| crystal | symmetry | case | functional | remark | result |
|---|---|---|---|---|---|
| Cu2Al3 | P-3m1 | free-standing 1.22 nm diameter [0001] nanowire, 40 atoms per repeat, as Al24Cu16 | RPBE on rescaled r2SCAN geometries | not checked against measurements | energy ΔE above the bulk crystalline phase (T = 0 K) 0.311 eV/atom; surface excess energy based on nominal area at 0 K 1.01 J m⁻² |
| GeO2 on Ge(001) | - | O atom (bonded to 1 H at 0.98 Å and 2 Ge at 1.89 to 2.04 Å; bonded to the added H; 0.5 Å into the amorphous GeO2 from the interface) at interstitial H (charge +1; 0.1 Å into the amorphous GeO2 from the interface) in a stack | PBEsol ΔSCF on HSE06 geometries | atoms' shifts narrowly missed their lab check; one small model of the interface | defect-induced shift in the O 1s binding energy of the same atom 2.17 eV; initial-state contribution to the O 1s core-level shift relative to the same atom without the defect 1.91 eV; O 1s ΔBE, final-state part (with defect minus without, same atom) 0.26 eV |
| clean Ir(111) surface | - | O atom (in CH2O; bonded to C, and to 2 Ir of the surface) of the adsorbed product of the step OMe* → H2C=O* + H* (earlier: OMe is adsorbed alone), surface coverage 0.98 nm⁻² | PBEsol ΔSCF on r2SCAN+rVV10 geometries | the product may have lower forms | E_B(O 1s) (E_F = 0, calibrated to one experimental line) 530.78 eV |
| Si2N2O | Cmc21 | F on O's site next to P on Si's site, charge -1, spin 1/2, about C1 symmetry, nucleus: N with 2 Si at 1.66 to 1.67 Å and 1 P at 2.13 Å, 2.13 Å from the atom with the most spin | r2SCAN on HSE06 geometries | this charge is never the stable one; in a test radical the isotropic part was over 25% off the all-electron value | isotropic ¹⁴N hfcc 63.6 MHz; ¹⁴N dipolar HFCC A_dip (A∥ = A_iso + 2A_dip) 5.48 MHz |
| rutile GeO2 (P42/mnm) containing 7.5×10²⁰ cm⁻³ substitutional Nb on Ge sites (2.08% site fraction) | - | periodic dopants in the neutral charge state, lattice vectors of the r2SCAN-relaxed undoped host, spin-orbit effects omitted | DFT-r2SCAN | not checked against measurements | supercell magnetic moment per dopant atom 0.99 μ_B; Nb local moment 0.75 μ_B; mag. moment on the atoms bonded to Nb -0.05 μ_B |
| amorphous oxide with a metal composition of In:Ga:Zn = 10:1:1 | - | In atom (bonded to 6 O; 3.38 Å from the defect) at interstitial H (charge -1; as a hydroxyl; nearest metals In at 2.7 Å, In at 2.8 Å, Zn at 2.9 Å, In at 3.2 Å and In at 3.3 Å) | DFT-r2SCAN | such values missed their lab check, which had only other elements; a learned potential made the glass; it may ionize in a larger cell; metals trap two of the electrons, and in HSE06 such forms are almost never as stable as charge +1 | ¹¹⁵In NQCC (C_Q) 190 MHz; quadrupole asymmetry parameter η 0.15 |
| amorphous Ga-Zn oxide (Ga:Zn = 1:1) | - | O atom (bonded to 2 Ga and 2 Zn; to 2 Ga and 1 Zn without the defect; 3.65 Å from the defect) at an O vacancy (charge +2; the missing O was bonded to 1 Ga and 3 Zn; nearest metals Ga at 2.2 Å, Zn at 2.7 Å, Zn at 2.8 Å, Zn at 2.8 Å and Zn at 3.1 Å) | DFT-r2SCAN | such values missed their lab check; a learned potential made the glass; includes a lasting rearrangement of the glass | C_Q(¹⁷O) 2.44 MHz; quadrupole asymmetry parameter η 0.82 |
| gaseous MoO(CH3N(CH3)NH)F3 | - | - | ωB97X-D3(BJ) | - | permanent electric dipole moment (μ) 8.07 D |
| otherwise clean GaN(10-10) with one In placed in the nearest top site of like kind that is not bonded to the site | - | reaction CH3* + H* → CH4(g) (recombinative desorption) at two bonded surface atoms (Ga-CH3 and N-H), 1.32 nm² slab cell | r2SCAN+rVV10 | - | d(C–H) at the TS (bond formed) 1.37 Å; TS bond length of the Ga–C bond that is cleaved 2.21 Å; TS bond length of the N–H bond that is cleaved 1.45 Å; lower bound on the imaginary frequency of the transition state 1514 cm^-1 |
| non-crystalline In-Ga oxide of metal composition In:Ga = 1:1 | - | In atom (with a share of the trapped electrons; neighbours O at 2.07, 2.18, 2.28 and 2.38 Å; nearest metal Ga at 2.72 Å; 1.48 Å from the defect) at an O vacancy holding one H (charge -1; as H on metal; the missing O was bonded to 1 In and 3 Ga; nearest metals In at 1.5 Å, Ga at 1.7 Å, Ga at 2.1 Å, Ga at 2.7 Å and Ga at 3.0 Å) | DFT-r2SCAN | not checked against measurements; a learned potential made the glass; metals trap two of the electrons, and in HSE06 such forms are almost never as stable as charge +1; includes a lasting rearrangement of the glass; without the cell's charged background, about 0.2 eV higher per unit of positive charge; with the core hole its sign may differ | In 1s binding energy shift in the initial-state approximation, relative to the In mean in the pristine film -0.07 eV; initial-state ΔBE(In 1s) vs. the same atom without the defect -0.24 eV |
| 3C-carborundum | - | manganese-for-silicon substitution, total spin moment of 3 μB in the 0 charge state and 4 μB in the -1 charge state | DFT-r2SCAN | from an extrapolated curve; such barriers missed their lab check, and real ones can be far lower | classical activation energy for hole capture at charge -1, from the CC diagram 1.24 eV |
| non-crystalline In-Zn oxide of metal composition In:Zn = 2:1 | - | In atom (with a share of the trapped electrons; neighbours O at 2.08, 2.41, 2.41 and 2.45 Å; nearest metal In at 3.04 Å; 1.54 Å from the defect) at an O vacancy with one H 2.7 Å away (charge -1; as H on metal; the missing O was bonded to 3 In and 1 Zn; the metals nearest to the vacant site are In at 1.5 Å, In at 2.1 Å, Zn at 2.2 Å, In at 2.4 Å and In at 3.7 Å) | DFT-r2SCAN | not checked against measurements; a learned potential made the glass; it may ionize in a larger cell; metals trap two of the electrons, and in HSE06 such forms are almost never as stable as charge +1; without the cell's charged background, about 0.2 eV higher per unit of positive charge; with the core hole its sign may differ | In 1s binding energy shift in the initial-state approximation, relative to the In mean in the pristine film 0.36 eV; initial-state ΔBE(In 1s) vs. the same atom without the defect 0.26 eV |
| transition state for diffusion of F into the Ni-terminated δ-Ni2Si(100) surface | - | b < a < c, F at 1.9 atoms/nm², between the surface minimum and the lowest minimum down to 2.15 Å | rev-vdW-DF2 | the saddle leads to a state with a displaced host atom | maximum host-atom displacement 1.04 Å; host deformation energy 1.79 eV |
| a single Al adatom at a B step (with a triangular microfacet), with W in every second site of its edge, of Al(111) | - | - | transition-state theory on PBEsol with r2SCAN+rVV10's prefactor | the same calculation in r2SCAN+rVV10 missed its lab check on barriers; the added element's arrangement is assumed; only a scale, as the barrier is under 3 kT | terrace hopping rate per path at 25 °C 1.5e+12 s⁻¹; terrace hopping rate per path at 100 °C 1.7e+12 s⁻¹; terrace hopping rate per path at 250 °C 1.8e+12 s⁻¹; terrace hopping rate per path at 400 °C 1.9e+12 s⁻¹ |
| zircon-type hafnium orthosilicate | - | yttrium-for-hafnium substitution neighboring a nitrogen-for-oxygen substitution, charge 0, spin 1, about Cs symmetry, nucleus: O with 1 Si at 1.58 Å, 1 Hf at 2.13 Å and 1 Y at 2.38 Å, 2.61 Å from the atom with the most spin | r2SCAN on HSE06 geometries | - | quadrupolar coupling constant χ of oxygen-17 -2.88 MHz; spin-up minus spin-down electron count in the atom's Voronoi cell 0.048 electrons |
| OH-terminated α-cristobalite SiO2(101) with 4.9 single Si-OH groups per nm² | - | band of the umbrella of CH3 bonded to N (4 modes per cell) at the reacting site after the step O-SiMe3* + ZrCp(NMe2)3 → O-Zr(C5H5)(NMe2)2* + SiMe3(NMe2) (earlier: SiMe3(NMe2) binds at O-H and loses NMe2 as HNMe2), lateral cell size 1.6 nm² | r2SCAN+rVV10 | such values missed their lab check in r2SCAN+rVV10; the product may have lower forms | harmonic frequency ω of the band's lowest-frequency mode 1426 cm^-1; harmonic vibrational frequency of the band's highest mode 1459 cm^-1 |
| the reaction RuH2(PF3)4(g) + AlH(CH3)2(g) → RuAl(s) + 4 PF3(g) + 1/2 H2(g) + 2 CH4(g) | - | - | RPBE//rev-vdW-DF2 | this method missed its lab check, putting depositions too far uphill | electronic contribution to the reaction energy -1.42 eV; Gibbs reaction energy at 200 °C, all gases at 1 bar each -4.40 eV; Gibbs reaction energy at 300 °C, all gases at 1 bar each -5.00 eV; Gibbs reaction energy at 400 °C, all gases at 1 bar each -5.59 eV |
| (100)-oriented anatase TiO2/HfO2 superlattice | - | 2 and 2 cation planes in turn, stress-free, space group Pmna | DD-PBE0 on r2SCAN+rVV10 geometries | not checked against measurements; functionals give different space groups | calculated band gap 4.54 eV |
| adsorbate-free β-Si3N4(0001) surface | - | band of the rock of CH3 bonded to N (mixed with the N-C stretch of CH2 bonded to C and N; N-C stretch of CH3 bonded to N; the 2nd highest in wavenumber of 3 such; 6 modes per cell) at the reacting site after the step Hf(NEtMe)4 → Hf(NEtMe)3* + NEtMe*, lateral cell size 1.5 nm² | rev-vdW-DF2 | not checked against measurements; the product may have lower forms | integrated IR absorption intensity per cell, polarised along the surface normal 4.6 km/mol |
| amorphous HfO2 with 6.7 F per nm² | - | intact adsorbed iPrOH, coverage 0.84 per nm² | r2SCAN on r2SCAN+rVV10 geometries | one small patch, and a learned potential made the glass; the surface is metastable, as it has a lower form; a bond of the surface opens | adsorption-induced vacuum level shift ΔE_vac (relative to the surface without adsorbate) -0.70 eV |
| homogeneous gas-phase protolytic reaction between SiCl2(OH)2 and H2O producing SiCl(OH)3 and HCl | - | - | transition-state theory with Eckart tunneling on CCSD(T)//ωB97X-D3(BJ) | the same calculation in ωB97M-V missed its lab check on rates; part of the path wasn't followed, so the barrier may be higher | log10 rate constant (cm3 molecule-1 s-1, 100 °C, high-P limit) -22.8; log10 rate constant (cm3 molecule-1 s-1, 200 °C, high-P limit) -21.0; log10 rate constant (cm3 molecule-1 s-1, 300 °C, high-P limit) -19.9; log10 rate constant (cm3 molecule-1 s-1, 400 °C, high-P limit) -19.0 |
| Al3 Ni2 | P-3m1, No. 164 | vacancy-mediated silicon diffusion, Al-site species + V_Al pair, chemical-potential range cut off by elemental precipitation or spontaneous vacancies, stability against other compounds not imposed | optB86b-vdW on r2SCAN geometries | the same calculation in r2SCAN missed its lab check; diffusion in real samples may be far faster | Q with thermal equilibrium vacancies (Ni-rich limit) 2.77 eV; Q with thermal equilibrium vacancies (Al-rich limit) 3.80 eV |
| amorphous HfO2 film on a monolayer of MoS2 | - | Hf atom (bonded to 7 O at 2.01 to 2.73 Å; 2.5 Å from the defect's centre; 5.3 Å into the amorphous HfO2 from the interface) at an O vacancy (charge +2; 5.1 Å into the amorphous HfO2 from the interface) in a stack | PBEsol ΔSCF on HSE06+D3(BJ) geometries | atoms' shifts narrowly missed their lab check; one small model of the interface; includes a wider rearrangement of the stack; the frozen core made Hf's shifts 21% too large in test molecules | core-level shift (CLS) of Hf 4f from its mean binding energy inside the pristine (defect-free) amorphous HfO2 0.48 eV; Hf 4f binding energy shift due to initial-state effects, relative to the line averaged over the interior of the amorphous HfO2 before the defect is introduced 0.50 eV; final-state contribution to the Hf 4f core-level shift relative to the mean line inside defect-free amorphous HfO2 -0.02 eV |
| Ni atom dissolved interstitially in amorphous Ta3N5 | - | q = +2, E_F = E_g/2 above the VBM, average of the lowest-energy sites of all cells | r2SCAN+rVV10 on r2SCAN geometries | not checked against measurements; a learned potential made the glass | solution energy with respect to elemental bulk Ni -0.84 eV; solution energy relative to a free Ni atom -5.69 eV |